DFT results

## OH-terminated SiO2(101) (α-cristobalite, single silanols, 4.9 OH nm⁻²), etch step (*O)SiF3 + HCl(g) + NH3(g) → *OH + NH3(g) + SiClF3(g) (HCl breaking the last Si-O back bond, with NH3 as the proton's relay; once the site has reacted with 2 HF), 1.63 nm² surface cell
HSE06-D3(BJ)//r2SCAN+rVV10 results
calculated thin-slab bandgap (before the etch step, surface states included): 7.73 eV
E_HOMO (slab, before reaction, vs. vacuum): -9.20 eV
pre-reaction lowest unoccupied energy level of the slab with respect to vacuum: -1.47 eV
calculated thin-slab band gap including surface states after the reaction step and removal of any gaseous product: 7.58 eV
slab HOMO energy vs. vacuum after reaction, with any gas-phase product removed: -8.97 eV
lowest unoccupied orbital energy ε_LUMO of the slab relative to E_vac (post-step, any volatile product removed): -1.39 eV

## a 6-atom Zn cluster on monolayer 1T-PtSe2, lowest form found, unreacted with the surface
PBEsol results
remark: the same calculation in r2SCAN+rVV10 missed its lab check; a larger cell may hold a lower, longer shape; the flat form isn't level
binding energy per atom relative to isolated adatoms (positive = bound): 0.34 eV
adatom detachment energy (one atom, final state an isolated adatom): 0.45 eV
ΔE per atom relative to bulk metal: 0.87 eV
mean adsorption energy per atom relative to free atoms (positive = exothermic): 0.71 eV
E_frag (4 + 2 atoms, fragments adsorbed): 0.82 eV
E_frag (3 + 3 atoms, fragments adsorbed): 1.00 eV